Calculated properties

[rSCAN] cubic HfRuIrGa in F-43m, at the lattice parameters of TiRuIrGa: computed E_gap = 0.00 eV
[hybrid DFT (HSE06)] monoclinic GaSc₃SeTe₅ in Pm (remark: doubtful: it includes the strain energy of another functional's geometry): ΔHf = -1.20 eV atom⁻¹
[MACE-MPA-0 (machine-learned potential)] Rb4LiI5 in R-3m: lowest zone-centre optic mode frequency (negative when imaginary) = -86.60 cm⁻¹
[DFT (PBEsol)] tetragonal RuAl₇ in P4/mmm: ρ(300 K) = 12.7 micro-ohm cm
[DFT (PBEsol)] tetragonal Li₂LaAlO₄ in I-42m, under biaxial strain of +2.4% in the (110) plane: lowest zone-centre optic mode frequency (negative when imaginary) = 159.2 cm⁻¹, relative permittivity εr (electronic contribution, averaged over directions) = 3.830, orientationally averaged refractive index in the long-wavelength limit = 1.957
[MACE-MPA-0 (machine-learned potential)] tetragonal ordered HgSn₀.₅Ge₀.₅P₂ in I-4: lowest zone-centre optic mode frequency (negative when imaginary) = 26.49 cm⁻¹
[EV93] RbC2N2Br in C2/m: relative permittivity εr (electronic contribution, averaged over directions) = 2.213, orientationally averaged refractive index in the long-wavelength limit = 1.488
[HSEsol] Cu2CdGeSeSTe2 in Cm: computed E_gap = 0.60 eV
[DFT (LDA)] trigonal Sn₂GeSe₃ in P3m1, under biaxial strain of -0.8% in the (11-20) plane: volume = 23.9 Å^3/atom
[MS2] tetragonal NbZn₂Ga in P4/mmm: density of states within about 0.2 eV of the Fermi energy = 0.213 states/eV per atom, average Fermi velocity = 7.531 10⁵ m/s
[r2SCAN+rVV10] trigonal CaPd₂AgZn₂ in P-3m1: computed E_gap = 0.00 eV
[r2SCAN+rVV10] trigonal ZrMoS₃Te in P3m1: lowest zone-centre optic mode frequency (negative when imaginary) = 24.33 cm⁻¹